Computed values

We ran r²SCAN+rVV10 on rev-vdW-DF2 geometries on an ordered monolayer of the alkyne C10H18 (R-C≡CH → RCC* + ½ H2, R = octyl) on pristine (111) facet of Ni (4.81 molecules per nm², 1 per cell) (remark: not checked against measurements; uncertain by about 0.2 μB) and found that its m_spin(coated FM slab) − m_spin(uncoated FM slab) is -1.0 μB per molecule.